Calculated properties

Task: estimate the PW91 result for the (101) facet of copper oxide CuO in P4$_{2}$/mmc, #131 (t$_{film}$ = 7.7 Å) (remark: doubtful: it includes the strain energy of another functional's geometry).
Answer: surface energy γ 0.63 J/m^2

Task: estimate the PBE+D3 result for the (11$\bar{2}$0) facet of HgZnSTe in R3m, #160 (t$_{film}$ = 6.5 Å).
Answer: CBM depth below vacuum 3.90 eV

Task: estimate the vdW-DF-cx result for aluminum-site silicon in GaAl$_{2}$B$_{3}$N$_{3}$P$_{3}$ in P$\bar{6}$2m, #189 (1 out of 6) (remark: doubtful: it includes the strain energy of another functional's geometry).
Answer: energy of substitution -0.03 eV

Task: estimate the PBEsol result for the (10-10) surface of TiPdGe in P-62m (7.6 Å film) (remark: doubtful).
Answer: D(E) averaged from about 0.2 eV below to about 0.2 eV above E$_{F}$ 0.637 states/eV per atom

Task: estimate the PBE+D3 result for Al5InP6 in P31m (remark: doubtful: it includes the strain energy of another functional's geometry).
Answer: formation energy referenced to the P63mc phases of InP and AlP 1.806 meV/atom

Task: estimate the PBE+D3(BJ) result for barium-site potassium in intermetallic BaAgBi in P6$_{3}$/mmc, #194 (1 out of 8) (remark: doubtful: it includes the strain energy of another functional's geometry).
Answer: energy of substitution 1.55 eV

Task: estimate the HSE06 result for an isolated sheet of Mo$_{2}$S$_{2}$SeTe.
Answer: calculated largest eigenvalue gap in the neighborhood of the Fermi level 2.016 eV and calculated electronic gap between occupied and empty levels 2.016 eV

In the lab, TiO2 (phase not stated) shows an electron affinity of 4.1 eV (from conduction band minimum versus vacuum).
Q: What does r2SCAN give for the (010) facet of TiO$_{2}$-II (t$_{film}$ = 8.4 Å)?
A: The CBM depth below vacuum is 4.47 eV.

Task: estimate the PBE result for VGaC2 in P63mc, No. 186.
Answer: CBM effective mass 0.80 m_0

Q: What does PBEsol give for a (010)-oriented film of cadmium arsenide CdAs (with a thickness of about 8 Å)?
A: The ionisation energy is 4.63 eV.

Q: What does PBEsol give for a neutral vacancy on the copper sublattice in intermetallic CuAl$_{7}$ in Pmmm, #47 (supercell of 32 atoms) (remark: doubtful)?
A: The D(E) averaged from about 0.4 eV below to about 0.4 eV above E$_{F}$ is 0.385 states/eV per atom.

Task: estimate the PBEsol result for neutral hydrogen at an interstitial site in intermetallic LaPb$_{3}$ in P4/mmm, #123 ((001) biaxial strain ε = +1%, 32-atom cell, La-rich limit).
Answer: formation enthalpy 0.57 eV